First-principles data

According to PBEsol on HSE06 geometries, a complex of a substitutional Ta impurity at the Hf site and a substitutional Al impurity at the Hf site in HfZrO4 (No. 7) (polar orthorhombic phase, Hf and Zr in alternate (001) planes, charge +1, spin 1/2, about C1 symmetry, nucleus: Zr with 7 O at 2.01 to 2.37 Å, 2.37 Å from the atom with the most spin) (remark: the isotropic part lacks core polarization) has a ⁹¹Zr anisotropic hyperfine coupling constant b (A∥ = a + 2b) of -0.61 MHz.

According to r2SCAN on HSE06 geometries, a complex of a substitutional N impurity at the O site and a substitutional Al impurity at the Zr site in monoclinic ZrO2 (charge -1, spin 1/2, on the O site with 3 Zr at a mean 2.09 Å, about C1 symmetry, nucleus: Zr with 6 O at 2.04 to 2.29 Å and 1 N at 2.20 Å, 2.2 Å from the atom with the most spin) (remark: this charge is never the stable one; the isotropic part lacks core polarization; in a test radical the isotropic part was over 25% off the all-electron value) has a ⁹¹Zr anisotropic hyperfine coupling constant b (A∥ = a + 2b) of -1.13 MHz.